DFT results

amorphous In-Ga-O with In:Ga = 1:1, O atom (bonded to 2 In and 1 Ga at 1.84 to 2.12 Å), defect-free, melt-quenched sample 6 / LAK on r2SCAN geometries (remark: such values missed their lab check; a learned potential made the glass) / oxygen-17 quadrupolar coupling C_Q: 4.71 MHz
alpha-quartz O₂Si (No. 154), S–Zr complex (S_O–Zr_Si), charge state -1, total spin 1/2, approximate point group C1 / DD-PBE0 on HSE06 geometries / summed spin population Σρ(O): 0.22 electrons / summed spin population Σρ(S): 0.05 electrons / summed spin population Σρ(Si): 0.06 electrons / summed spin population Σρ(Zr): 0.68 electrons
N on Si's site with added H near the interface of pseudomorphic Si0.75Ge0.25 on Si(001), Si₀.₇₅Ge₀.₂₅ side of interface 1, d = 3.1 Å / HISS (remark: one site in one model; not checked against measurements) / energy change upon passivation, with atoms supplied by or released as H₂ molecules and the Fermi energy at the center of the Si₀.₇₅Ge₀.₂₅ bandgap (negative when exothermic): -0.77 eV
α-quartz GeO2 (P3121), P on Ge's site, charge +1, C2 symmetry / DFT (r2SCAN) / mean separation of the defect's phosphorus atom from 4 neighbouring oxygen atoms: 1.542 Å / net spin magnetic moment: 0 μB